When Sn(NMe2)4 adsorbed on Ru(0001), with a quarter layer of O in hcp hollows (2×2) (molecular adsorbate, areal density 0.99 nm⁻²) is calculated with vdW-DF2 (remark: at best metastable, as a reacted form is lower in r2SCAN+rVV10; a bond of the surface opens), the shortest bond length between an N atom of the adsorbate and an Ru atom of the surface is 2.23 Å.